amorphous In-Zn oxide (In:Zn = 1:5), O atom (bonded to 1 In and 3 Zn; 3.55 Å from the defect) at interstitial H (charge -1; as a hydroxyl; nearest metals Zn at 2.4 Å, Zn at 2.4 Å, Zn at 2.5 Å, Zn at 2.6 Å and Zn at 2.6 Å) by DFT (r2SCAN) (remark: such values missed their lab check; a learned potential made the glass; it may ionize in a larger cell; metals trap two of the electrons, and in HSE06 such forms are almost never as stable as charge +1; includes a lasting rearrangement of the glass) => ¹⁷O quadrupolar coupling constant C_Q 2.59 MHz, EFG asymmetry parameter η 0.31
non-crystalline Ga-Zn oxide of metal composition Ga:Zn = 5:1, O atom (bonded to 3 Ga; 3.83 Å from the defect) at interstitial H (charge +1; as a hydroxyl; nearest metals Ga at 2.3 Å, Zn at 2.4 Å, Zn at 2.8 Å, Ga at 3.0 Å and Ga at 3.3 Å) by HSE06 on r²SCAN geometries (remark: such values missed their lab check; a learned potential made the glass) => ¹⁷O quadrupolar coupling constant C_Q 6.10 MHz